Calculated properties

| crystal | functional | log₁₀(p/cm⁻³) | log₁₀(solubility/cm⁻³) | supersaturation Δμ [eV] |
|---|---|---|---|---|
| Al-doped 4H-SiC (N_Al = 10^17 cm⁻³, T_growth = 1425 °C, anion share = 0.8) | VASP (PBEsol with hybrid band edges) | 15.26 | 19.04 | -1.26 |